| formula | symmetry | functional | VRH shear modulus G [GPa] | aggregate Young's modulus Y (VRH) [GPa] | highest Gamma-point phonon wavenumber of the calculated cell [cm-1] | formation energy referenced to the P63/mmc phases of Ag$_{3}$Ge and Au$_{3}$Ge [meV/atom] | ν (Hill average) | isotropic aggregate V$_{P}$ [km/s] |
|---|---|---|---|---|---|---|---|---|
| Ag5AuGe2 | Amm2 | PET-MAD-S 1.6 (machine-learned potential) | 13.22 | 37.94 | 158.1 | -12.10 | 0.435 | 3.295 |